Calculated properties

omega-tantalum was studied in PBE, where its DOS near EF (about ±0.2 eV) equals 1.101 states/eV per atom, its average Fermi velocity equals 4.310 10⁵ m/s and its E − E_bcc equals 227.4 meV atom⁻¹. SrSnTi2Se6 (space group P4/mmm, no. 123) (under an applied pressure of 6 GPa) was studied in revTPSS (remark: doubtful), where its DOS near EF (about ±0.2 eV) equals 0.314 states/eV per atom. MnGaGe (space group P4/nmm, no. 129) (+1% biaxial strain in (100), no Poisson relaxation) was studied in LDA, where its DOS near EF (about ±0.2 eV) equals 0.476 states/eV per atom, its spin polarization near the Fermi level equals 30.24 % and its largest local magnetic moment (spin contribution) equals 2.552 μB. When unstrained MnGaGe (Cu2Sb type, P4/nmm) is measured, the ordered moment is 1.66 μB (for Mn, M(I) site). Within r2SCAN, L12 Pt3Fe (space group Pm-3m) (remark: not the ground state) is found to have a DOS near EF (about ±0.2 eV) of 0.742 states/eV per atom, an average Fermi velocity of 4.232 10⁵ m/s, a spin polarization near the Fermi level of -23.69 % and a largest local magnetic moment (spin contribution) of 3.529 μB. In experiments on it, the ordered moment is 3.3 μB (Cu3Au type, for Fe, 0 K, saturation moment). Zn3Bi2 (space group Pn-3m, no. 224) was studied in LDA (remark: doubtful), where its DOS near EF (about ±0.2 eV) equals 0.272 states/eV per atom. Within r2SCAN, NbMoN2 (space group P-3m1, no. 164) (under an applied pressure of 5 GPa) is found to have a DOS near EF (about ±0.2 eV) of 0.365 states/eV per atom. CuZn3O4 (space group C2/m) was studied in PBEsol, where its DOS near EF (about ±0.2 eV) equals 0.387 states/eV per atom and its largest local magnetic moment (spin contribution) equals 0.000 μB. CoCu (space group R-3m, no. 166) was studied in PBEsol, where its DOS near EF (about ±0.2 eV) equals 0.969 states/eV per atom, its average Fermi velocity equals 3.458 10⁵ m/s, its spin polarization near the Fermi level equals -64.36 %, its largest local magnetic moment (spin contribution) equals 1.575 μB and its total energy with respect to the C2/m structure equals 2.38 meV atom⁻¹.